{"formula": "VFe2", "sg": "#71", "xc": "GGA-PBEsol", "remark": "doubtful", "bulk modulus [GPa]": 212}
{"formula": "MoV2", "sg": "Fd-3m", "xc": "PET-OMAD-S (machine-learned potential)", "bulk modulus [GPa]": 213}
{"formula": "Sn2TeSe6", "sg": "P-31m", "xc": "HSE06+D3(BJ)", "bulk modulus [GPa]": 38}
{"formula": "RhCu5", "sg": "R32", "xc": "GGA-PBEsol", "bulk modulus [GPa]": 185}
{"formula": "Mg2Ni3As", "sg": "#166", "xc": "GGA-PBEsol", "bulk modulus [GPa]": 132}
{"formula": "WIr5Al4", "sg": "#123", "xc": "PET-OMAD-S (machine-learned potential)", "bulk modulus [GPa]": 247}
{"formula": "HfMoGe2", "sg": "R-3m", "xc": "PET-MAD-S 1.6 (machine-learned potential)", "bulk modulus [GPa]": 141}
{"formula": "AgBGeO4", "sg": "I-4", "xc": "MACE-MPA-0+D3(BJ) (machine-learned potential)", "bulk modulus [GPa]": 115}
{"formula": "Mg2Hg5STe6", "sg": "#160", "xc": "PET-OMat-S (machine-learned potential)", "bulk modulus [GPa]": 34}
{"formula": "AlSc3O6", "sg": "#146", "xc": "MACE-MPA-0 (machine-learned potential)", "bulk modulus [GPa]": 178}
{"formula": "Hf3MoN", "sg": "Pm-3m", "xc": "GGA-PBEsol", "bulk modulus [GPa]": 189}
{"formula": "In2Ga2TeSe2S", "sg": "Cm", "xc": "SevenNet-0+D3(BJ) (machine-learned potential)", "bulk modulus [GPa]": 25}